DFT results

At the ωB97M-V/SMD//B3LYP-D4 level, the Si-N hydrolysis step in acidic wet etching of SiCN (modeled by the Si(CH3)2(NH2)-NHSiH3 cluster) with aqueous H3O⁺ (3 further explicit waters, etchant at 1 mol/L, associative path) (remark: this method missed its lab check; the change with temperature is unreliable; ωB97M-V's Si-N barriers are far below those from measured etch rates) shows a Gibbs free energy of activation ΔG‡ at 80 °C for the greatest climb from the reactants or any previously reached minimum of 49.9 kJ/mol, a log10 k (Eyring, per bond, k in s⁻¹, 80 °C, 1 M etchant) of 5.5, a Gibbs free energy of activation ΔG‡ at 160 °C for the greatest climb from the reactants or any previously reached minimum of 54.2 kJ/mol and a log10 k (Eyring, per bond, k in s⁻¹, 160 °C, 1 M etchant) of 6.4.

According to ωB97M-V/SMD//B3LYP-D4, the aqueous cleavage of the Al-O bond of Al(OH)2(H2O)-OSi(OH)3 (a cluster model of a silicate of Al) by NH3 (3 further explicit waters, etchant at 1 mol/L, a path on which the metal first binds the new group) (remark: this method missed its lab check; the change with temperature is unreliable; the metal has fewer neighbors than in many solids, so may react far more easily than its film; the metal may hold too few waters; ωB97M-V's barriers on metals are below measured ones; forms with a further bridge, which can be much lower, were left out) has a Gibbs free energy of activation ΔG‡ at 80 °C for the greatest climb from the reactants or any previously reached minimum of 59.0 kJ/mol and a log10 k (Eyring, per bond, k in s⁻¹, 80 °C, 1 M etchant) of 4.1.

According to ωB97M-V/SMD//B3LYP-D4, the Si-O hydrolysis step in acidic wet etching of SiO2 (modeled by the Si(OH)2F-OSiH3 cluster) with aqueous H3O⁺ (2 further explicit waters, etchant at 1 mol/L, associative path) (remark: this method missed its lab check; the change with temperature is unreliable; probably too high, as the hydronium must stay beside the bond) has a Gibbs free energy of activation ΔG‡ at 80 °C for the greatest climb from the reactants or any previously reached minimum of 88.2 kJ/mol, a log10 k (Eyring, per bond, k in s⁻¹, 80 °C, 1 M etchant) of -0.2, a Gibbs free energy of activation ΔG‡ at 160 °C for the greatest climb from the reactants or any previously reached minimum of 102.3 kJ/mol and a log10 k (Eyring, per bond, k in s⁻¹, 160 °C, 1 M etchant) of 0.6.

At the ωB97M-V/SMD//B3LYP-D4 level, the aqueous oxidation of the Si-Ge bond of Si(GeH3)2F-GeH3 (a cluster model of SiGe) by H2O2 (3 further explicit waters, etchant at 1 mol/L, multistep oxidation) (remark: this method missed its lab check; the change with temperature is unreliable; ωB97M-V's barriers for Ge and SiGe are far above those from measured etch rates) shows a Gibbs free energy of activation ΔG‡ at 80 °C for the greatest climb from the reactants or any previously reached minimum of 99.7 kJ/mol and a log10 k (Eyring, per bond, k in s⁻¹, 80 °C, 1 M etchant) of -1.9.

According to ωB97M-V/SMD//B3LYP-D4, Si–N bond cleavage in the silicon nitride cluster model SiF3-NHSiH3 by HF with HCl in aqueous solution (3 further explicit waters, etchant at 1 mol/L, its parts already together, associative path) (remark: this method missed its lab check; the change with temperature is unreliable; ωB97M-V's Si-N barriers are far below those from measured etch rates) has a Gibbs free energy of activation ΔG‡ at 80 °C for the greatest climb from the reactants or any previously reached minimum of 61.8 kJ/mol and a log10 of the pseudo-first-order Eyring rate constant per bond in s⁻¹ at 80 °C and 1 mol/L preassociated etchant of 3.7.

At the ωB97M-V/SMD//B3LYP-D4 level, the aqueous cleavage of the Si-N bond of Si(NH2)2F-NHSiH3 (a cluster model of silicon nitride) by F⁻ (1 further explicit water, etchant at 1 mol/L, associative path) (remark: this method missed its lab check; the change with temperature is unreliable; with so few waters the separated reactants lie too high, so the etchant seems too reactive; ωB97M-V's Si-N barriers are far below those from measured etch rates) shows a Gibbs free energy of activation ΔG‡ at 80 °C for the greatest climb from the reactants or any previously reached minimum of 85.0 kJ/mol and a log10 k (Eyring, per bond, k in s⁻¹, 80 °C, 1 M etchant) of 0.3.

According to ωB97M-V/SMD//B3LYP-D4, the aqueous cleavage of the Si-N bond of Si(NH2)2(OH)-NH2 (a cluster model of silicon nitride) by H3PO4 (3 further explicit waters, etchant at 1 mol/L, associative path) (remark: this method missed its lab check; the change with temperature is unreliable; ωB97M-V's Si-N barriers are far below those from measured etch rates) has a Gibbs free energy of activation ΔG‡ at 80 °C for the greatest climb from the reactants or any previously reached minimum of 41.5 kJ/mol, a log10 k (Eyring, per bond, k in s⁻¹, 80 °C, 1 M etchant) of 6.7, a Gibbs free energy of activation ΔG‡ at 160 °C for the greatest climb from the reactants or any previously reached minimum of 40.4 kJ/mol and a log10 k (Eyring, per bond, k in s⁻¹, 160 °C, 1 M etchant) of 8.1.

At the ωB97M-V/SMD//B3LYP-D4 level, the aqueous cleavage of the Si-Si bond of SiF2-Si on an edge of a ten-atom cage cut from silicon and capped with H, as on a (100) face (a cluster model of silicon) by F⁻ (3 further explicit waters, etchant at 1 mol/L, associative path) (remark: this method missed its lab check; the change with temperature is unreliable) shows a Gibbs free energy of activation ΔG‡ at 80 °C for the greatest climb from the reactants or any previously reached minimum of 43.2 kJ/mol and a log10 k (Eyring, per bond, k in s⁻¹, 80 °C, 1 M etchant) of 6.5.

At the ωB97M-V/SMD//B3LYP-D4 level, Si–O bond cleavage in Si(OH)3-OSiF3 (a cluster model of SiO2) by H3PO4 in aqueous solution (3 further explicit waters, etchant at 1 mol/L, associative path) (remark: this method missed its lab check; the change with temperature is unreliable) shows a Gibbs free energy of activation ΔG‡ at 80 °C for the greatest climb from the reactants or any previously reached minimum of 83.9 kJ/mol, a log10 k (Eyring, per bond, k in s⁻¹, 80 °C, 1 M etchant) of 0.5, a Gibbs free energy of activation ΔG‡ at 160 °C for the greatest climb from the reactants or any previously reached minimum of 102.4 kJ/mol and a log10 k (Eyring, per bond, k in s⁻¹, 160 °C, 1 M etchant) of 0.6.

At the ωB97M-V/SMD//B3LYP-D4 level, the aqueous cleavage of the In-O bond of In(OH)2(H2O)-OSn(OH)3 (a cluster model of an oxide of In, Ga, Zn or Sn, such as IGZO or ITO) by acid hydrolysis with H3O⁺ (3 further explicit waters, etchant at 1 mol/L, hydrolysis) (remark: this method missed its lab check; the change with temperature is unreliable; the metal has fewer neighbors than in many solids, so may react far more easily than its film; the metal may hold too few waters; ωB97M-V's barriers on metals are below measured ones; forms with a further bridge, which can be much lower, were left out) shows a Gibbs free energy of activation ΔG‡ at 80 °C for the greatest climb from the reactants or any previously reached minimum of 54.3 kJ/mol, a log10 k (Eyring, per bond, k in s⁻¹, 80 °C, 1 M etchant) of 4.8, a Gibbs free energy of activation ΔG‡ at 160 °C for the greatest climb from the reactants or any previously reached minimum of 58.0 kJ/mol and a log10 k (Eyring, per bond, k in s⁻¹, 160 °C, 1 M etchant) of 6.0.

According to ωB97M-V/SMD//B3LYP-D4, the aqueous Si(OH)3-NHBH2 + HF + H3O⁺ reaction (Si–N cleavage, SiBN cluster model) (3 further explicit waters, etchant at 1 mol/L, its parts already together, associative path) (remark: this method missed its lab check; the change with temperature is unreliable; ωB97M-V's Si-N barriers are far below those from measured etch rates) has a Gibbs free energy of activation ΔG‡ at 80 °C for the greatest climb from the reactants or any previously reached minimum of 72.8 kJ/mol and a log10 of the pseudo-first-order Eyring rate constant per bond in s⁻¹ at 80 °C and 1 mol/L preassociated etchant of 2.1.

According to ωB97M-V/SMD//B3LYP-D4, the aqueous cleavage of the Si-Sn bond of SiH2(OH)-SnH3 (a cluster model of SiGeSn) by F⁻ (3 further explicit waters, etchant at 1 mol/L, direct path with no adduct) (remark: this method missed its lab check; the change with temperature is unreliable; a lower path may exist) has a Gibbs free energy of activation ΔG‡ at 80 °C for the greatest climb from the reactants or any previously reached minimum of 59.7 kJ/mol and a log10 k (Eyring, per bond, k in s⁻¹, 80 °C, 1 M etchant) of 4.0.